Calculated properties

1. V_Al on ScAl(111) (CsCl prototype, Sc termination), without reconstruction, thermodynamically most stable termination: RPBE (remark: not checked against measurements; this ideal face wouldn't be stable in equilibrium) effective formation energy with chemical potentials set by the stoichiometric bulk crystal at 300 °C 1.03 eV
2. W vacancy on Si-terminated W5Si3-type W5Si3(100), without reconstruction, thermodynamically most stable termination: RPBE (remark: not checked against measurements; uses lower magnetic states in which it wasn't relaxed) effective formation energy with chemical potentials set by the stoichiometric bulk crystal at 300 °C 0.45 eV
3. Al3Lu (space group Pm-3m), interstitial Lu: PBEsol (remark: not checked against measurements; its lowest form is Lu on Al's site plus Al interstitial) effective formation energy at 300 °C and exact stoichiometry 3.65 eV, E_bind (Lu on Al's site and Al interstitial, positive if bound) 0.54 eV
4. Zr vacancy on Al-terminated D023 Al3Zr(112), without reconstruction, thermodynamically most stable termination: RPBE (remark: not checked against measurements) effective formation energy with chemical potentials set by the stoichiometric bulk crystal at 300 °C 1.23 eV
5. the V adatom on Al-terminated D022 Al3V(001), ideal cut, lowest-energy termination: RPBE (remark: not checked against measurements; its lowest form is V on Al's site plus Al adatom; uses lower magnetic states in which it wasn't relaxed; this ideal face wouldn't be stable in equilibrium) effective formation energy with chemical potentials set by the stoichiometric bulk crystal at 300 °C 0.97 eV
6. Al8Mo3 (space group C2/m), Al on Mo's site paired with one Mo vacancy, cell with β = 101°: RPBE (remark: the same calculation in r2SCAN missed its lab check on diffusion in compounds; uses lower magnetic states in which it wasn't relaxed) effective formation energy at 300 °C and exact stoichiometry 3.18 eV
7. adatom of yttrium on the C15 Al2Y(100) surface with yttrium as the outermost layer, without reconstruction, thermodynamically most stable termination: RPBE (remark: not checked against measurements; its lowest form is Y on Al's site plus Al adatom; uses lower magnetic states in which it wasn't relaxed; this ideal face wouldn't be stable in equilibrium) effective formation energy with chemical potentials set by the stoichiometric bulk crystal at 300 °C 0.38 eV
8. the Sc adatom on Al/Sc-terminated L12 Al3Sc(111), ideal cut: RPBE (remark: not checked against measurements) effective formation energy with chemical potentials set by the stoichiometric bulk crystal at 300 °C 1.50 eV
9. CaSi (space group Cmcm), Ca_Si–V_Si defect complex: RPBE (remark: the same calculation in r2SCAN missed its lab check on diffusion in compounds; uses lower magnetic states in which it wasn't relaxed) effective formation energy at 300 °C and exact stoichiometry 3.38 eV
10. TiSi (space group Pnma), interstitial Si: PBEsol (remark: not checked against measurements) effective formation energy at 300 °C and exact stoichiometry 4.16 eV
11. Ta2Si (space group I4/mcm), Ta_Si–V_Si defect complex: r2SCAN (remark: this method missed its lab check on diffusion in compounds) effective formation energy at 300 °C and exact stoichiometry 5.33 eV
12. the Al vacancy on Al/Cu-terminated C2/m CuAl(001), ideal cut, lowest-energy termination, cell with β = 125°: r2SCAN (remark: not checked against measurements; its lowest form is Cu vacancy plus Cu on Al's site) effective formation energy with chemical potentials set by the stoichiometric bulk crystal at 300 °C 0.94 eV
13. ruthenium vacancy on the Ru/Si-terminated (211) face of RuSi in the CsCl structure, ideal bulk termination: RPBE (remark: not checked against measurements; this ideal face wouldn't be stable in equilibrium) effective formation energy with chemical potentials set by the stoichiometric bulk crystal at 300 °C -0.46 eV
14. Mo5Si3 (space group I4/mcm), interstitial Si: RPBE (remark: not checked against measurements) effective formation energy at 300 °C and exact stoichiometry 4.69 eV
15. Si adatom on the Ni/Si-terminated L1_2-Ni3Si(111) surface, ideal bulk termination: PBEsol (remark: not checked against measurements) effective formation energy with chemical potentials set by the stoichiometric bulk crystal at 300 °C 1.08 eV
16. Rh2Si (space group Pnma), Si vacancy: RPBE (remark: the same calculation in r2SCAN missed its lab check on diffusion in compounds) effective formation energy at 300 °C and exact stoichiometry 1.35 eV
17. silicon vacancy on the silicon-terminated (0001) face of CaSi2 (R-3m), without reconstruction, thermodynamically most stable termination: RPBE (remark: not checked against measurements; this ideal face wouldn't be stable in equilibrium) effective formation energy with chemical potentials set by the stoichiometric bulk crystal at 300 °C 1.07 eV
18. Al6Re (space group Cmcm), Al-Re divacancy: RPBE (remark: the same calculation in r2SCAN missed its lab check on diffusion in compounds; may depend on the cell's size) effective formation energy at 300 °C and exact stoichiometry 1.69 eV
19. single Al vacancy on Al2Ca(100) (C15 phase, Ca termination), without reconstruction, thermodynamically most stable termination: PBEsol (remark: not checked against measurements; its lowest form is Ca vacancy plus Ca on Al's site; this ideal face wouldn't be stable in equilibrium) effective formation energy with chemical potentials set by the stoichiometric bulk crystal at 300 °C 0.41 eV
20. Al vacancy on Al/Mo-terminated A15 Mo3Al(211), without reconstruction, thermodynamically most stable termination: RPBE (remark: not checked against measurements; its lowest form is Mo vacancy plus Mo on Al's site; this ideal face wouldn't be stable in equilibrium) effective formation energy with chemical potentials set by the stoichiometric bulk crystal at 300 °C 1.42 eV
21. CoSi (space group P213), Si on Co's site paired with one Co vacancy: PBEsol (remark: the same calculation in r2SCAN missed its lab check on diffusion in compounds) effective formation energy at 300 °C and exact stoichiometry 5.29 eV
22. LiAl3 (space group Pm-3m), interstitial Li: PBEsol (remark: not checked against measurements) effective formation energy at 300 °C and exact stoichiometry 1.95 eV
23. WAl5 (space group P6_322), vacant W site: RPBE (remark: the same calculation in r2SCAN missed its lab check on diffusion in compounds) effective formation energy at 300 °C and exact stoichiometry 1.82 eV
24. NiSi2 (space group Fm-3m), Ni on Si's site paired with one Si vacancy: r2SCAN (remark: this method missed its lab check on diffusion in compounds; which defect holds an off-stoichiometry is unsure) effective formation energy at 300 °C and exact stoichiometry 2.11 eV
25. the Al adatom on Zr-terminated P6/mmm Zr4Al3(10-10), ideal cut, lowest-energy termination: RPBE (remark: not checked against measurements; uses lower magnetic states in which it wasn't relaxed) effective formation energy with chemical potentials set by the stoichiometric bulk crystal at 300 °C 0.63 eV
26. Hf vacancy on the Al/Hf-terminated (111) surface of CrB-type HfAl, without reconstruction, thermodynamically most stable termination: RPBE (remark: not checked against measurements; its lowest form is Al vacancy plus Al on Hf's site) effective formation energy with chemical potentials set by the stoichiometric bulk crystal at 300 °C 0.75 eV
27. vacant Si site on the Si-terminated (001) facet of RhSi (structure type MnP), without reconstruction, thermodynamically most stable termination: PBEsol (remark: not checked against measurements; this ideal face wouldn't be stable in equilibrium) effective formation energy with chemical potentials set by the stoichiometric bulk crystal at 300 °C -0.24 eV
28. Ru adatom on Ru/Si-terminated Pnma Ru2Si(010), ideal bulk termination: RPBE (remark: not checked against measurements; its lowest form is Ru on Si's site plus Si adatom; this ideal face wouldn't be stable in equilibrium) effective formation energy with chemical potentials set by the stoichiometric bulk crystal at 300 °C 1.22 eV
29. Ca adatom on the Ca termination of I4/mmm-Al4Ca(001), without reconstruction, thermodynamically most stable termination: PBEsol (remark: not checked against measurements; this ideal face wouldn't be stable in equilibrium) effective formation energy with chemical potentials set by the stoichiometric bulk crystal at 300 °C 2.74 eV
30. aluminum vacancy on a D022-structured Al3Hf surface with (101) orientation and an outermost Al layer, without reconstruction, thermodynamically most stable termination: r2SCAN (remark: not checked against measurements) effective formation energy with chemical potentials set by the stoichiometric bulk crystal at 300 °C 0.17 eV
31. HfSi (space group Pnma), vacant Si site: RPBE (remark: the same calculation in r2SCAN missed its lab check on diffusion in compounds) effective formation energy at 300 °C and exact stoichiometry 2.00 eV
32. NbSi2 (space group P6_222), vacant Si site: PBEsol (remark: the same calculation in r2SCAN missed its lab check on diffusion in compounds) effective formation energy at 300 °C and exact stoichiometry 2.50 eV